DFT results

According to CCSD(T)//PBE0-D3(BJ), the gas-phase reaction HfCpCl3 → HfCl3 + Cp (remark: not checked against measurements) has a bond dissociation enthalpy at 298 K of 438.3 kJ/mol.
At the CCSD(T)//PBE0-D3(BJ) level, the gas-phase reaction Ba(OEt)2 → Ba(OEt) + OEt (remark: not checked against measurements) shows a bond dissociation enthalpy at 298 K of 384.1 kJ/mol.
At the ωB97M(2)//PBE0-D3(BJ) level, the gas-phase reaction TeCl(NH2) → TeCl + NH2 (remark: not checked against measurements; spin-orbit coupling is treated only roughly) shows a bond dissociation enthalpy at 298 K of 240.5 kJ/mol.
At the CCSD(T)//PBE0-D3(BJ) level, the gas-phase reaction HfCl3(NHtBu) → HfCl3 + NHtBu (remark: not checked against measurements) shows a bond dissociation enthalpy at 298 K of 438.8 kJ/mol.
At the PBE0-D3(BJ) level, the gas-phase reaction RuCpEt(CO)2 → RuCp(CO)2 + Et (remark: not checked against measurements) shows a bond dissociation enthalpy at 298 K of 211.0 kJ/mol and a reaction entropy at 298 K and 1 bar of 197 J/(mol K).
According to ωB97M(2)//PBE0-D3(BJ), the gas-phase reaction Hf(OMe)4(NMe3) → Hf(OMe)4 + NMe3 (remark: not checked against measurements) has a bond dissociation enthalpy at 298 K of 80.2 kJ/mol.
At the CCSD(T)//PBE0-D3(BJ) level, the gas-phase reaction GeMe3(dmae) → GeMe3 + dmae (dmae: 2-dimethylaminoethoxo) (remark: not checked against measurements) shows a bond dissociation enthalpy at 298 K of 404.1 kJ/mol.
According to ωB97M-V//PBE0-D3(BJ), the gas-phase reaction Ti(OMe)4(C2H4) → Ti(OMe)4 + C2H4 (remark: not checked against measurements; a ligand is only loosely held) has a bond dissociation enthalpy at 298 K of 9.3 kJ/mol, a Gibbs energy of reaction at 298 K and 1 bar of -23 kJ/mol, a Gibbs energy of reaction at 500 K and 1 bar of -49 kJ/mol and a Gibbs energy of reaction at 700 K and 1 bar of -75 kJ/mol.
According to r2SCAN-D4//PBE0-D3(BJ), the gas-phase reaction Ge(hmds)2 → Ge(hmds) + hmds (hmds: bis(trimethylsilyl)amido) (remark: not checked against measurements) has a bond dissociation enthalpy at 298 K of 324.0 kJ/mol.
At the r2SCAN-D4//PBE0-D3(BJ) level, the gas-phase reaction ZrCl4(OH2) → ZrCl4 + H2O (remark: not checked against measurements) shows a bond dissociation enthalpy at 298 K of 60.6 kJ/mol.
According to PBE0-D3(BJ), the gas-phase reaction Se(nPr)2 → Se(nPr) + nPr has a bond dissociation enthalpy at 298 K of 260.9 kJ/mol and a reaction entropy at 298 K and 1 bar of 200 J/(mol K).
At the PBE0-D3(BJ) level, the gas-phase reaction MgEtCl → MgCl + Et (remark: not checked against measurements) shows a bond dissociation enthalpy at 298 K of 220.7 kJ/mol and a reaction entropy at 298 K and 1 bar of 159 J/(mol K).
At the ωB97M(2)//PBE0-D3(BJ) level, the gas-phase reaction Te(CF3)Cl → TeCl + CF3 (remark: spin-orbit coupling is treated only roughly) shows a bond dissociation enthalpy at 298 K of 204.8 kJ/mol.
At the r2SCAN-D4//PBE0-D3(BJ) level, the gas-phase reaction In(CF3)Cl2 → In(CF3)Cl + Cl (remark: not checked against measurements) shows a bond dissociation enthalpy at 298 K of 358.1 kJ/mol.
At the ωB97M(2)//PBE0-D3(BJ) level, the gas-phase reaction ZnMe(CF3) → Zn(CF3) + Me (remark: the same calculation in ωB97M-V missed its lab check) shows a bond dissociation enthalpy at 298 K of 319.1 kJ/mol.
According to r2SCAN-D4//PBE0-D3(BJ), the gas-phase reaction SiCl4(OH2) → SiCl4 + H2O (remark: not checked against measurements; a ligand is only loosely held) has a bond dissociation enthalpy at 298 K of 4.0 kJ/mol.